Computed values

α-cristobalite SiO2(101) slab bearing 4.9 single silanols (≡Si-OH) per square nanometer of surface, band of the O-H stretch of hydrogen-bonded OH bonded to Si (2 modes per cell) at the reacting site before the step Hf-O-H* + HfCl4 → Hf-O-HfCl3* + HCl (earlier: HfCl4 binds at O-H and loses Cl as HCl, then H2O replaces the grafted group's Cl with OH, releasing HCl (three times)), 1.6 nm² per periodic cell / r2SCAN+rVV10 (remark: such values missed their lab check in r2SCAN+rVV10) / intensity-weighted mean harmonic frequency: 3338 cm-1 / ω_harm (D in place of H): 2438 cm-1
(2×1)-reconstructed Si(100) surface with each dimer atom capped by a single H, band of the wag of CH2 bonded to C and Si (mixed with the rock of CH3 bonded to C; one mode per cell) at the reacting site after the step Si-H* + Si(nPr)(OMe)3 → Si-Si(nPr)(OMe)2* + MeOH, 1.2 nm² per periodic cell / rev-vdW-DF2 (remark: the product may have lower forms) / band position (harmonic approximation): 1176 cm-1
β-Si3N4(0001) with 6.0 Si-H and 6.0 NH per nm², band of the N-H stretch of NH bonded to two Si (9 modes per cell), 1.5 nm² per periodic cell / DFT-PBEsol (remark: such values missed their lab check in r2SCAN+rVV10) / intensity-weighted mean harmonic frequency: 3455 cm-1